An O vacancy with added F (charge +1; 3.5 Å into the amorphous InGaZnO4 from the interface; nearest its centre are F at 0.0 Å, Ga at 2.1 Å and Zn at 2.1 Å) in a stack of amorphous SiO2 on amorphous InGaZnO4 (model 2) was studied in PBEsol on HSE06 geometries (remark: atoms' shifts narrowly missed their lab check; one small model of the interface), where its change in O 1s binding energy on introducing the defect (initial-state model, single atom, higher in value of 2 kinds of site 3.0 Å from the defect centre) equals 0.38 eV, its defect-induced O 1s core-level binding-energy shift without final-state effects, for an individual atom 3.2 Å from the defect centre equals 0.22 eV, its initial-state ΔBE(O 1s) due to the defect (single atom, lower ΔBE of 2 site types 3.3 Å from defect center) equals 0.32 eV, its change in O 1s binding energy on introducing the defect (initial-state model, single atom, higher in value of 2 kinds of site 3.3 Å from the defect centre) equals 0.45 eV, its initial-state O 1s chemical shift caused by the defect, mean over 2 atoms at d = 3.4 Å from the defect's centre, the 3rd highest of 3 groups there equals 0.31 eV and its defect-induced initial-state O 1s binding-energy shift for one atom 3.4 Å from the defect center (2nd highest value among 3 site types at that distance) equals 0.36 eV.